DFT results

amorphous SiO2 with 4.1 OH per nm², reaction O-H* + SiHCl3 → O-SiHCl2* + HCl, 1.45 nm² cell, gas at 10 Pa; transition-state theory on optB88-vdW//r2SCAN+rVV10 (remark: r2SCAN+rVV10 missed its lab check on sticking probabilities; one patch of a glass that a learned potential made; the adsorbed and transition states count from slightly different forms of the surface; the reference surface relaxed to a lower form; the slab has a lower form); Arrhenius activation energy for reaction from the adsorbed state (250 °C) 0.85 eV; log10 of the rate constant from the adsorbed state in s⁻¹ at 250 °C 2.1